Calculated properties

We ran DD-PBE0 on HSE06 geometries on a complex of a zirconium dopant on an aluminum site and an yttrium dopant on an aluminum site in α-Al₂O₃ [R3̄c, no. 167] (charge -1, spin 1, about C1 symmetry, nucleus: Al with 6 O at 1.74 to 2.04 Å, 3.31 Å from the atom with the most spin) and found that its e²qQ/h of ²⁷Al is -11.0 MHz and its Voronoi atomic spin population ρ is 0.005 electrons. When an O atom (bonded to 2 Ga and 1 Zn at 1.83 to 2.02 Å) in amorphous Ga-Zn mixed oxide with a molar Ga-to-Zn ratio of 5:1 (defect-free, quenched sample 8) is calculated with LAK on r²SCAN geometries (remark: such values missed their lab check; a learned potential made the glass), the ¹⁷O C_Q is 5.06 MHz. We ran DD-PBE0 on HSE06 geometries on a cadmium dopant on a silicon site in alpha-quartz SiO₂ [P3₂21, no. 154] (charge +1, spin 3/2, about C1 symmetry, nucleus: Cd with 5 O at 2.02 to 2.49 Å, part of the defect, 3.08 Å from the atom with the most spin) (remark: a lower, rearranged state exists) and found that its Voronoi atomic spin population ρ is -0.001 electrons. We ran r²SCAN+rVV10 on the reaction O-H* + O-ZnEt* → (O)2Zn* + C2H6 (later ligand exchange; following O-H* + ZnEt2 → O-ZnEt* + C2H6; the grafted Zn is bonded to one O and two OH of the surface) on hydroxylated β-Ga2O3(010), with 5.8 terminal OH and 5.8 bridging OH per nm² (1.37 nm² cell) and found that its new Zn-O bond length in the product is 1.98 angstrom. When an ordered monolayer of the alkene C14H28 (C-H* + R-CH=CH2 → C-CH2CH2R*, R = dodecyl) on diamond(111) surface whose top C atoms each carry one H (4.56 molecules per nm², 1 per cell) is calculated with BEEF-vdW on rev-vdW-DF2 geometries (remark: this kind of calculation missed its lab check; such changes were mostly too negative), the work function change upon coating (vacuum level shift, no band bending) is -0.43 eV. We ran B2GP-PLYP-D3(BJ)//ωB97X-D3(BJ) on the gas-phase dissociation Se(NH2)(NEt2) → Se(NEt2) + NH2 (remark: not checked against measurements) and found that its bond dissociation energy at 0 K is 2.09 eV. We ran LC-ωPBE on an interfacial Ge dangling bond (Si₂Ge back-bonds) at SiO₂ on unstrained Si₀.₅Ge₀.₅(001) (0.5 Å into the Si0.5Ge0.5 from interface 2, total charge 0, reaction: Ge• + HCl → Ge-Cl + H) (remark: one path at one site in one model; not checked against measurements) and found that its E(separated products) − E(separated reactants) is 1.21 eV. When hfac* + NH₃* → Hhfac* + NH₂* on Ir(100) (Hhfac: hexafluoroacetylacetone (enol), hfac: hexafluoroacetylacetonate) is calculated with RPBE//rev-vdW-DF2 (remark: not checked against measurements), the reaction energy with each species adsorbed separately is -0.01 eV. When an arsenic antisite on the boron site in cubic BAs [F4̄3m, no. 216] (net spin 0 μB at charge +2 and 1 μB at charge +1) is calculated with DD-r²SCAN (remark: such values missed their lab check), the E_rel (q = +2, from the q = +1 geometry) is 0.08 eV, the S (q = +2, from the q = +1 geometry) is 2.4, the energy of the effective phonon mode at charge +2, 1D configuration coordinate for the +2/+1 transition is 33 meV, the E_rel (q = +1, from the q = +2 geometry) is 0.08 eV, the S (q = +1, from the q = +2 geometry) is 2.4 and the energy of the effective phonon mode at charge +1, 1D configuration coordinate for the +2/+1 transition is 32 meV. When a complex of a zinc dopant on a gallium site and a zinc dopant on a gallium site in GaN (charge -1, spin 1/2, about Cs symmetry, nucleus: Ga with 4 N at 1.93 to 1.95 Å, 1.93 Å from the atom with the most spin) is calculated with DD-PBE0 on HSE06 geometries, the ⁶⁹Ga quadrupolar coupling constant C_Q is -3.59 MHz and the Voronoi atomic spin population ρ is -0.003 electrons. We ran LAK on r²SCAN geometries on an O atom (bonded to 3 In; 2.94 Å from the defect) at an O vacancy holding two H (charge +2; as one H on metal and a hydroxyl; the missing O was bonded to 2 In and 2 Ga; nearest metals Ga at 1.7 Å, In at 2.3 Å, In at 2.4 Å, Ga at 2.6 Å and In at 3.5 Å) in amorphous In-Ga-Zn oxide (In:Ga:Zn = 3:2:1) (remark: such values missed their lab check; a learned potential made the glass) and found that its ¹⁷O C_Q is 5.37 MHz. We ran HSE06 (relaxed in HSE06) on interstitial H in amorphous In-Mg oxide (In:Mg = 5:1) (remark: a learned potential made the glass; not checked against measurements; the RPA puts such levels lower in energy; some of its traps are shallow in r2SCAN, and may ionise in a larger cell) and found that its std. dev. of the charge-state transition level ε(+1/-1) over sites is 0.21 eV and its σ of ε(+1/-1) over sites, after any downhill hop at each charge is 0.22 eV. We ran r²SCAN on HSE06 geometries on a lutetium dopant on a hafnium site in ferroelectric orthorhombic HfO₂ (charge 0, spin 1/2, about C1 symmetry, nucleus: O with 2 Hf at 2.03 to 2.14 Å and 1 Lu at 2.43 Å, 2.34 Å from the atom with the most spin) (remark: a lower, rearranged state exists; the defect's images may have set the spin's place; the electron may be partly the host's own; in a test radical the isotropic part was over 25% off the all-electron value) and found that its a_iso(¹⁷O) is -58.8 MHz and its ¹⁷O anisotropic HFCC A_aniso (A∥ = A_iso + 2A_aniso) is -62.8 MHz. When the silicon recoil atom in Si₂N₂O (sinoite structure, axes c < b < a, bonded to 3 N and 1 O, 200-atom cell at 0 K, kicked along [-0.25 0.69 1], 46° from pointing at a bonded neighbour, on a line that passes 0.5 Å from the O atom 3.3 Å ahead, one trajectory after a recoil of 46.9 eV) is calculated with HSE06 on r²SCAN geometries (remark: not checked against measurements), the stored energy of the relaxed damage is 8.14 eV. When single Hf atom on free-standing monolayer 1H-WSe₂ with a V_WSe6 vacancy complex (one W and its six Se neighbours missing) is calculated with RPBE on r²SCAN+rVV10 geometries (remark: not checked against measurements; may not be converged; the empty opening is metastable; leaving the opening costs more), the penetration barrier through the sheet from the landing site is 0.11 eV. When a complex of a scandium dopant on a silicon site and a chlorine dopant on a carbon site in 4H-SiC [P6₃mc, no. 186] (4H polytype, charge -1, C1 symmetry) is calculated with DFT (r2SCAN), the minimum Cl-Si bond distance at the defect site is 2.151 angstrom and the net spin magnetic moment is 1 μ_B.